| Crystal | Symmetry | System | Functional | Remark | Result |
|---|---|---|---|---|---|
| V3W5 | P4/mmm | v_V⁰ (site 1 of 2), 32-atom supercell | PBEsol | - | average DOS within approximately ±0.4 eV of the Fermi level 0.692 states/eV per atom |
| Ti2WC2 | R3m | Hf_Ti (3-fold site), sublattice concentration 1/14 | BEEF-vdW | - | average DOS within approximately ±0.4 eV of the Fermi level 0.348 states/eV per atom |
| Ag4CuIn | P3m1 | V_In⁰, 24-atom supercell | r2SCAN | - | average DOS within approximately ±0.4 eV of the Fermi level 0.299 states/eV per atom |
| Nb2Ru3In | P4/mmm | V_In⁰, 24-atom supercell | HSE06 | - | average DOS within approximately ±0.4 eV of the Fermi level 0.579 states/eV per atom |
| Cr3Si-type Ti3Pt | - | Ca_Pt, sublattice concentration 1/8 | PBEsol | - | average DOS within approximately ±0.4 eV of the Fermi level 1.220 states/eV per atom |
| HfTi5N5 | C2/m | - | r2SCAN+SOC | - | average DOS within approximately ±0.4 eV of the Fermi level 0.465 states/eV per atom |
| AuCu5Sn3Bi3 | P3m1 | Au_Cu⁰ (site 1 of 5), 36-atom supercell | PBEsol | - | average DOS within approximately ±0.4 eV of the Fermi level 0.387 states/eV per atom |
| Mo3VS6Se2 | Cm | v_Mo⁰ (next to 2 S and 4 Se), 24-atom supercell | r2SCAN | doubtful: the cell, or its vacuum, may be too small for this result | average DOS within approximately ±0.4 eV of the Fermi level 0.395 states/eV per atom |
| half-Heusler YbPtBi | - | - | HSEsol | - | average DOS within approximately ±0.4 eV of the Fermi level 1.190 states/eV per atom |
| Sb3Se4 | R-3m | Br_Se (3-fold site), sublattice concentration 1/16 | HSE03 | - | average DOS within approximately ±0.4 eV of the Fermi level 0.385 states/eV per atom |
| PdAu2In | P4/mmm | neutral In vacancy, 32-atom cell | LDA | - | average DOS within approximately ±0.4 eV of the Fermi level 0.365 states/eV per atom |
| infinite-layer CaCuO2 | - | In_Ca, sublattice concentration 1/8 | r2SCAN | - | average DOS within approximately ±0.4 eV of the Fermi level 0.163 states/eV per atom |
| Cd6S5Se | Pmmm | - | PBEsol | - | average DOS within approximately ±0.4 eV of the Fermi level 0.223 states/eV per atom |
| BaNi4Ga6 | P-6m2 | V_Ga⁰ (11-fold site), 33-atom supercell | PBEsol | - | average DOS within approximately ±0.4 eV of the Fermi level 0.486 states/eV per atom |
| Ti5Ge2Bi | Fmmm | Zn substituting for Ge, 1 in 8 | PBEsol | - | average DOS within approximately ±0.4 eV of the Fermi level 1.058 states/eV per atom |
| Au7AgGa2Sb2 | I4/mmm | V_Au⁰ (10-fold site), 24-atom supercell | HISS | - | average DOS within approximately ±0.4 eV of the Fermi level 0.317 states/eV per atom |
| IrCuO4 | I4_1md | V_O⁰ (next to 1 Cu and 2 Ir), 24-atom supercell | v2-sregTM | - | average DOS within approximately ±0.4 eV of the Fermi level 0.622 states/eV per atom |
| SrFeGa4 | Pmma | - | r2SCAN+rVV10 | - | average DOS within approximately ±0.4 eV of the Fermi level 0.401 states/eV per atom; spin polarisation of the electronic states near the Fermi level -34.79 %; largest single-site spin moment (m_max) 1.929 Bohr magnetons |
| SrCuTeO6 | P312 | - | r2SCAN+D3(BJ) | - | average DOS within approximately ±0.4 eV of the Fermi level 0.285 states/eV per atom; spin polarisation of the electronic states near the Fermi level 92.31 %; largest single-site spin moment (m_max) 0.543 Bohr magnetons |
| ScCu4Al | F-43m | Ge_Al, sublattice concentration 1/4 | HSE06 | - | average DOS within approximately ±0.4 eV of the Fermi level 0.226 states/eV per atom |
| SnGe4Si | P1 | Sn_Ge⁰ (site 3 of 8), 24-atom supercell | r2SCAN | - | average DOS within approximately ±0.4 eV of the Fermi level 0.033 states/eV per atom |
| In2BiS4 | Imma | - | HSE06 | - | average DOS within approximately ±0.4 eV of the Fermi level 0.223 states/eV per atom |
| CrCo3 | Pm-3m | - | rev-vdW-DF2 | - | average DOS within approximately ±0.4 eV of the Fermi level 1.333 states/eV per atom; spin polarisation of the electronic states near the Fermi level -25.01 %; largest single-site spin moment (m_max) 0.934 Bohr magnetons |
| trilayer nickelate La438 | - | Ru_Ni (site 1 of 2), sublattice concentration 1/6 | HSE06 | - | average DOS within approximately ±0.4 eV of the Fermi level 0.058 states/eV per atom; spin polarisation of the electronic states near the Fermi level 29.76 %; total spin magnetic moment of the cell 6 Bohr magnetons; largest single-site spin moment (m_max) 1.263 Bohr magnetons |
| La6GeAs3S2 | P-1 | V_As⁰ (site 1 of 2), 36-atom supercell | r2SCAN | - | average DOS within approximately ±0.4 eV of the Fermi level 0.365 states/eV per atom |
| Sr2Rh5Zn5 | Pmmm | V_Sr⁰ (next to 12 Rh and 6 Zn), 24-atom supercell | r2SCAN | - | average DOS within approximately ±0.4 eV of the Fermi level 0.667 states/eV per atom |
| Hf6ZrNbN8 | Cm | - | r2SCAN | - | average DOS within approximately ±0.4 eV of the Fermi level 0.313 states/eV per atom |
| Ag3Cu | P-6m2 | Pt substituting for Cu, 1 in 9 | r2SCAN | - | average DOS within approximately ±0.4 eV of the Fermi level 0.274 states/eV per atom |
| Sn3Si5C3Ge5 | Pm | neutral C-on-Ge antisite (site 2 of 5), 32-atom cell | r2SCAN+SOC | - | average DOS within approximately ±0.4 eV of the Fermi level 0.091 states/eV per atom |
| MnAu2Al | P63/mmc | neutral O interstitial, 32-atom cell | optB88-vdW | - | average DOS within approximately ±0.4 eV of the Fermi level 0.359 states/eV per atom; spin polarisation of the electronic states near the Fermi level -11.80 %; largest single-site spin moment (m_max) 4.050 Bohr magnetons |
| LaVOSe2 | C2/m | Sn substituting for V (12-fold site), 1 in 6 | r2SCAN | doubtful | average DOS within approximately ±0.4 eV of the Fermi level 0.271 states/eV per atom |
| TaTiSi3C5 | Cm | - | TASK | - | average DOS within approximately ±0.4 eV of the Fermi level 0.159 states/eV per atom |